When trigonal Cd(ClO4)2 [P-3] is calculated with optB86b-vdW, the magnetic moment is 0.0 μB/atom.
We ran r²SCAN on orthorhombic Zn3SeS2 [Cmc21] and found that its magnetic moment is 0.0 μB/atom.